- XeF<sub>2</sub> adsorbed on F-terminated Si(100)-(2×1) with one F per dimer atom, coverage 0.85 per nm², reacted: split into Xe (unbound) and 2 × F (on Si), 2 Xe-F bonds opened: RPBE-D3//r2SCAN+rVV10 (remark: not checked against measurements; other products may be lower) adsorption energy of the reacted state relative to the gas-phase molecule (negative if exothermic) -6.40 eV
- Si(nPr)Cl3 adsorbed on dried amorphous SiO2, with strained, exposed Si and 1.4 free OH per nm², coverage 0.69 per nm², reacted: split into SiC3H7Cl2 (on O) and Cl (on Si), 1 Si-Cl bond opened: r2SCAN+rVV10 (remark: this method missed its lab check; one small patch, and a learned potential made the glass; the surface is metastable, as it has a lower form; other products may be lower) adsorption energy of the reacted state relative to the gas-phase molecule (negative if exothermic) -3.34 eV
- SiH<sub>3</sub>(NiPr<sub>2</sub>) adsorbed on the hydroxylated (10-10) surface of wurtzite ZnO carrying 3.0 terminal OH, 3.0 bridging OH and 3.0 H<sub>2</sub>O per nm², coverage 0.75 per nm², reacted: SiC6H18N (with H from the surface, on O), 1 Si-H bond opened and 1 N-H bond formed: ωB97M-V//r2SCAN+rVV10 (remark: not checked against measurements; other products may be lower) adsorption energy of the reacted state relative to the gas-phase molecule (negative if exothermic) -0.99 eV
- InMe3 adsorbed on Si0.5Ge0.5(100)-(2×1), with one H on each dimer atom, coverage 0.82 per nm², reacted: split into InCH3 (on Ge) and 2 × CH3 (on Si), 2 In-C bonds opened: rev-vdW-DF2//r2SCAN+rVV10 (remark: not checked against measurements; one random arrangement of the alloy; other products may be lower) adsorption energy of the reacted state relative to the gas-phase molecule (negative if exothermic) -0.90 eV